Formula & Space group & Case & Theory & Remark & Quadrupole coupling eQVzz/h of ⁵³Cr [MHz] \\
\hline
diamond (carbon) & - & substitutional Cr impurity (Cr$_{\mathrm{C}}$), charge -1, spin 1/2, about D2d symmetry, nucleus: Cr with 12 C at 1.78 to 2.57 Å, part of the defect and with the most spin & r2SCAN on HSE06 geometries & not checked against measurements & -22.5 \\
HfZrO4 & Pc & Cr on Hf's site, polar orthorhombic phase, Hf and Zr in alternate (001) planes, charge +1, spin 1/2, about C1 symmetry, nucleus: Cr with 6 O at 1.61 to 2.13 Å, part of the defect and with the most spin & PBEsol on HSE06 geometries & not checked against measurements; may be spin-contaminated & -14.5 \\
hexagonal lanthanum sesquioxide & P$\bar{3}$m1 & La-site Cr (Cr$_{\mathrm{La}}$), charge -1, spin 2, about C1 symmetry, nucleus: Cr with 4 O at 2.00 to 2.11 Å, part of the defect and with the most spin & PBEsol on HSE06 geometries & not checked against measurements & -20.5 \\
zincblende SiGe & - & Si-site Cr (Cr$_{\mathrm{Si}}$), an ordered alloy, charge 0, spin 1, about Td symmetry, nucleus: Cr with 4 Ge at 2.48 Å, part of the defect and with the most spin & HSE06 & not checked against measurements; may be spin-contaminated & 0.00 \\